When a Si atom (bonded to 1 O at 1.62 Å, 1 H at 1.69 Å and 2 Si at 2.34 to 2.38 Å; bonded to the added H; 1.0 Å into the Si from the interface) at interstitial H (charge +1; 1.9 Å into the Si from the interface) in a stack of SiO2 on Si(001) (model 2) is calculated with HSE06 ΔSCF (remark: atoms' shifts narrowly missed their lab check; one small model of the interface; the frozen core made Si's shifts 12% too large in test molecules), the Si 2p chemical shift relative to the same atom in the absence of the defect is 1.49 eV.

We ran LAK on r2SCAN geometries on a Zn atom (bonded to 5 O at 1.96 to 2.12 Å) in amorphous GaZnO_x (Ga/Zn = 5/1) (defect-free, quenched sample 1) (remark: such values missed their lab check; a learned potential made the glass) and found that its ⁶⁷Zn C_Q is 28.3 MHz.

We ran HSE06 on r2SCAN geometries on an H atom (of a hydroxyl; nearest O at 1.001 and 1.58 Å; its O has Ga at 1.97 Å (which has 5 O), Ga at 2.14 Å (5 O), Ga at 2.16 Å (4 O)) at interstitial H (charge -1; as a hydroxyl; nearest metals Ga at 2.6 Å, Ga at 2.6 Å, Ga at 2.8 Å, Ga at 2.8 Å and Ga at 2.9 Å) in amorphous Ga2O3 (remark: such values missed their lab check, which had only other elements; a learned potential made the glass; metals trap two of the electrons, and in HSE06 such forms are almost never as stable as charge +1) and found that its electric quadrupole coupling constant C_Q of the ²H nucleus is 0.186 MHz and its electric-field-gradient (EFG) asymmetry η is 0.07.

We ran transition-state theory on r2SCAN+rVV10 on one HF molecule in amorphous Si4O5N2 (at one cell's bottleneck, in a ring of 6 Si, 1 N and 5 O atoms, centred 2.11 Å from the nearest atom of the undisturbed glass, closest contact H to O 1.55 Å) (remark: not checked against measurements; a learned potential made the glass; for the intact gas, which may also react with the glass; uncertain by an order of magnitude or more; a real film may be far more permeable) and found that its base-10 logarithm of the gas permeability of that cell in mol/(m·s·Pa) at 200 °C in the dilute limit is -20.3, its base-10 logarithm of the gas permeability of that cell in mol/(m·s·Pa) at 400 °C in the dilute limit is -18.7 and its base-10 logarithm of the gas permeability of that cell in mol/(m·s·Pa) at 900 °C in the dilute limit is -17.0.

When the CH2CCHCH + O → CH2CCHC + OH reaction with all species adsorbed on Ir(111) is calculated with rev-vdW-DF2 (remark: not checked against measurements), the reaction energy E_rxn, non-interacting separate adsorbates is 0.25 eV.

We ran ωB97M-V//ωB97X-D3(BJ) on the gas-phase dissociative electron attachment e⁻ + SnCl3(NHMe) → SnCl2(NHMe)⁻ + Cl (remark: not checked against measurements) and found that its Eth (thermochemical, 0 K) is 0.20 eV.

We ran RPBE//rev-vdW-DF2 on the reaction CH2C(O)O* → CHC(O)O* + H* on Ru(10-15) and found that its energy barrier for the surface reaction from the adsorbed initial state is 0.99 eV.

When a surface Ga atom (bonded to 4 O, and to S of the adsorbate; 1.7 Å below the adsorbate-free surface's top heavy atom) beside intact adsorbed EtSH on clean a-InGaZnO4 slab (coverage 0.86 per nm²) is calculated with PBEsol ΔSCF on r2SCAN+rVV10 geometries (remark: its lab check passed, but had no case like this; one small patch, and a learned potential made the glass; its calibration, in a metal, may not carry over; at best metastable, as a reacted form is lower), the Ga 2p3/2 binding energy (referenced to the vacuum level of the adsorbate-free surface, calibrated to one measured line) is 1122.58 eV.

We ran r2SCAN+rVV10 on the reaction Si-H + HF → Si-F + H2 of one molecule with one Si-H bond in hydrogenated amorphous silicon carbon nitride (SiCN:H) with 39 at.% H (model composition Si36N22C28H54) (at one 1.47 Å bond picked as typical, with the attacked Si bonded to 1 H and 3 N, and the leaving H to 1 Si, in the product) (remark: the glass is a bond-switching model) and found that its net Bader charge of the silicon atom under attack is 3.14 e and its Bader charge of the molecule-derived F is -0.86 e.

When one He atom in a-SiO2 with OH:Si = 1:6 (Si36O75H6 cell) (at one cell's bottleneck, in a ring of 7 Si and 7 O atoms, centred 1.98 Å from the nearest atom of the undisturbed glass, closest contact He to H 2.07 Å) is calculated with r2SCAN on r2SCAN+rVV10 geometries (remark: not checked against measurements; the glass is a bond-switching model), the Ea for permeation (highest transition state on the easiest route through the glass vs. the free gas) is 0.33 eV and the diffusion activation energy ED (maximum along the most favourable pathway through the glass, measured from the most stable site) is 0.34 eV.

When dicobalt hexacarbonyl tert-butylacetylene adsorbed on bare TiN(100) (coverage 0.56 per nm², intact) is calculated with r2SCAN+rVV10 (remark: partly dissociated, with a bond stretched by over 18%), the Bader net charge on the adsorbed molecule or its fragments is -1.67 e and the adsorbate-induced work-function shift, Δφ is 0.71 eV.

We ran rev-vdW-DF2 on CH3N_ads → CH2N_ads + H_ads on silicon-terminated tetragonal WSi2(112) (remark: not checked against measurements) and found that its reaction energy E_rxn, non-interacting separate adsorbates is 0.06 eV.

When the gas-phase dissociative ionization e⁻ + TiCpH3 → TiCpH2 + H⁺ + 2 e⁻ is calculated with B2GP-PLYP-D3(BJ)//ωB97X-D3(BJ) (remark: not checked against measurements), the Eth (thermochemical, 0 K) is 15.98 eV.

When a surface O atom (bonded to 3 Al, and to Al of the adsorbate; 0.1 Å below the adsorbate-free surface's top heavy atom; one of 3 alike) beside intact adsorbed AlCl3 on bare α-Al2O3(0001) (coverage 0.73 per nm²) is calculated with PBEsol ΔSCF on r2SCAN+rVV10 geometries (remark: its lab check passed, but had no case like this), the O 1s binding energy (referenced to the vacuum level of the adsorbate-free surface, calibrated to one measured line) is 536.61 eV and the O 1s core-level shift with respect to the substrate line is 1.15 eV.

We ran rev-vdW-DF2 on layer of O adatoms on the Si-terminated (110) surface of Mo5Si3 (1.01 nm² cell) (remark: lies above a mixture of thinner and denser layers in rev-vdW-DF2) and found that its work function of the adsorbate-covered surface at 11.9 per nm² is 5.88 eV and its average net Bader charge on each adsorbate at 11.9 nm^-2 is -1.43 e.

When interstitial Li in alpha-Si3N4 (P31c) (with the pure elements as reservoirs) is calculated with rev-vdW-DF2 with HSE06 band edges (remark: a lower state may be missing; not checked against measurements), the midgap formation energy is -0.53 eV and the lowest-formation-energy charge state at midgap is 1 e.